Simulation summary

At the r2SCAN+rVV10 level, SnGeSSe (space group P21/m) (+2% biaxial strain in the (001) plane) shows a distance from Ge to its farthest first-shell neighbor of 2.605 Å and a strain perpendicular to the (001) plane of -1.106 %.
According to DFT (r2SCAN), Y2CoWO6 (space group R-3) (without spin polarization) (remark: doubtful) has a cell length c of 12.15 Å.
According to DFT (r2SCAN), V10Ru (space group C2/m) ((001) in-plane biaxial strain of -2%) has an a-axis length of 11.97 Å, a b lattice parameter of 4.154 Å, a cell length c of 6.584 Å, a mass density of 7.063 g cm⁻³, a mean NN distance of 2.498 Å and a minimum first-shell distance around V of 2.452 Å.
At the DFT (PBEsol) level, BaZnPb6 (space group P4/mmm) (on the lattice of BaZnIn6) (remark: doubtful) shows an average DOS within approximately ±0.2 eV of the Fermi level of 0.400 states/eV per atom.
At the TPSS level, Ba6MoWO12 (space group R-3) shows a theoretical lowest direct band-gap energy E_dir of 2.825 eV.
According to DFT (r2SCAN), MgAg2SnTe3Se (space group Ama2) (remark: doubtful: the gap is so narrow that the bands may be inverted) has a CBM effective mass of 0.07 mₑ.
At the DFT (r2SCAN) level, MnGa2Al6 (space group P-62m) (uniaxially strained by -2% along [0001]) shows a theoretical E_g of 0.0 eV.
At the DFT (r2SCAN) level, HfTaGe (space group I4/mmm) shows a heat of formation of -0.6 eV atom⁻¹.
At the DFT (r2SCAN) level, Pd3FePt4 (space group P4/mmm) shows an average DOS within approximately ±0.2 eV of the Fermi level of 1.087 states/eV per atom, a spin polarisation in the vicinity of the Fermi level of -25.60 %, a Hill shear modulus of 70.75 GPa, a Young's modulus (Voigt–Reuss–Hill average) of 191.8 GPa, an elastic stiffness constant C11 of 360.2 GPa and an elastic stiffness constant C12 of 132.0 GPa.
At the hybrid DFT (HSE06) level, NiPO4 (space group I41/a) (at 6 GPa) shows a max. atomic spin moment m_s of 2.137 μ_B.
At the DFT (PBEsol) level, Ag4Zn2TiGeTe8 (space group C2) shows a CBM effective mass of 0.11 mₑ.
At the BEEF-vdW level, PbSi6CGe6 (space group Cm) ((001) in-plane biaxial strain of +0.5%) shows a strain energy per atom of 0.469 meV/atom and an average in-plane stress (σ_xx + σ_yy)/2 (tensile > 0) of 0.779 GPa.